Simulation summary

1. ScTiP2 (space group I41/amd): r²SCAN density 3.784 g/cm³, mean distance to the nearest neighbour 2.533 Å, lattice constant a 5.139 Å, lattice constant c 10.29 Å, mean distance from the Ti site to its 6 nearest neighbours 2.553 Å
2. SrHfNb2O8 (space group P-3m1), on the lattice of SrHfV2O8: PBEsol lowest optical phonon at the zone centre (negative if imaginary) -95.04 cm⁻¹, mean electronic relative permittivity 3.900, long-wavelength refractive index (mean over directions) 1.975, birefringence (extraordinary less ordinary index) -0.007
3. Al4 Ge3 P4 Si1 (space group Cm): HSE06 energy of formation -0.42 eV/atom
4. Se2 Te1 Zn3 (space group Pmm2): PBEsol (remark: without LO-TO splitting) top optical phonon 227 cm-1
5. D1a MoNi₄, +1.5% biaxial strain in the (001) plane: PBEsol lowest optical phonon at the zone centre (negative if imaginary) 201.1 cm⁻¹
6. Zn5Se4Te (space group I-4m2), +1% biaxial strain in the (100) plane: HSEsol calculated smallest direct gap 1.876 eV, energy relative to the unstrained cell 1.774 meV/atom, mean in-plane stress, positive in tension 1.199 GPa
7. Ag2 Ba1 S2 (space group P3̄m1): r²SCAN elastic constant C33 95.60 GPa, elastic constant C44 12.76 GPa, Poisson's ratio (Hill average) 0.343, longitudinal speed of sound in a polycrystal 3.772 km/s, transverse speed of sound in a polycrystal 1.844 km/s, elastic Debye temperature 213.6 K
8. Mn1 Ru2 Sb1 (space group R3̄m): vdW-DF2 calculated band gap 0.00 eV